PtCoAl [C2/m] was studied in DFT-PBEsol, where its shortest distance between platinum and a neighbouring atom equals 2.537 Å.